Lu3In3Te2Se4 (space group P1) | PET-OMAD-S (machine-learned potential) | heat of formation: -0.99 eV atom⁻¹
Mo3VSe3Te5 (space group P3m1), Al substituting for Mo (site 2 of 3), 1-in-9 replacement | r2SCAN+rVV10 (remark: doubtful) | substitutional energy: 2.07 eV
Rh3Ni4 (space group I4/mmm) | DFT-PBEsol | lowest Γ-point phonon frequency excluding acoustic modes (imaginary reported as negative): 86.48 cm-1
Sr2SnO4 (space group P42/ncm), Re substituting for Sr, 1 in 8 | vdW-DF2 | net magnetic moment of the simulation cell (spin only): 3 μ_B | highest spin moment of any atom: 2.198 μ_B
ScRhPtIn (space group I-4m2), (1 0 0)-oriented surface, 8.5 Å thick layer | HSE12s | computed E_g: 0.00 eV
In3Al2P3Sb2 (space group Cm), (0 1 0)-oriented surface, 8.4 Å thick layer | HSEsol | computed E_g: 1.71 eV
double perovskite Ba2YSbO6 (space group Fm-3m), Ti substituting for Y, 1-in-4 replacement | DFT-PBEsol | net magnetic moment of the simulation cell (spin only): 1 μ_B | highest spin moment of any atom: 0.721 μ_B
Ca3Mg2Ag (space group P4/mmm), neutral Mg-on-Ag antisite defect, 24-site supercell, all Δμ = 0 relative to the elemental phases | OFR2 (remark: doubtful: it includes the strain energy of another functional's geometry) | energy of formation: 0.42 eV
HfTe2Cl2 (space group C2/m) | hybrid DFT (HSE06) | computed E_g: 0.00 eV
FeIr5 (space group P4/mmm), Mn substituting for Fe, 1-in-8 replacement | DFT-PBEsol | substitutional energy: -0.48 eV
Rb2CdNiF6 (space group Fm-3m) | DFT (r2SCAN) (remark: not the ground state) | highest spin moment of any atom: 1.755 μ_B
CrTa2NbC4 (space group R3m) | HSE12 | average DOS within approximately ±0.4 eV of the Fermi level: 0.207 states/eV per atom | spin polarization near the Fermi level: -11.94 % | highest spin moment of any atom: 2.542 μ_B